First-principles data

HSE06 run on PtCaO3 (space group Cmcm) finished: computed band gap = 3.17 eV
r²SCAN run on MnGeO4 (space group P2/c) finished: bulk modulus = 250 GPa
Boltzmann equation in r2SCAN+rVV10 run on InCTe (space group P-6m2), temperature: 300 finished: mean width of the phonons, as a share of their frequency, at 300 K by the Boltzmann equation in r2SCAN = 1.00 %, share of the lattice thermal conductivity that is tunnelling between modes at 300 K by the Boltzmann equation in r2SCAN = 1.00 %
r²SCAN run on Hg2As3P (space group P212121) finished: volume = 26.2 Å³ per atom
r2SCAN+U run on SrCu10O6 (space group Pnna) finished: volume = 14.0 Å³ per atom
r²SCAN run on B2 AgMg (space group Pm-3m) finished: shear modulus = 32 GPa, Young's modulus = 84 GPa
r2SCAN with the gap of HSE06, with independent particles run on Ti2InLiO6 (space group Pmc21) finished: highest principal long-wave refractive index = 2.22, energy of the single oscillator that stands for its dispersion = 7.8 eV
r2SCAN, intrinsic part, bands filled at 300 K run on SnBiTe (space group P-3m1) finished: spin Hall conductivity in r2SCAN = 507 ħ/e S/cm, spin Hall conductivity in r2SCAN with the spin along its own flow = 111 ħ/e S/cm